Computed values

formula, system, theory, surface energy [J/m2]
orthorhombic CaNbO3, (100) face, r2SCAN meta-GGA, 1.43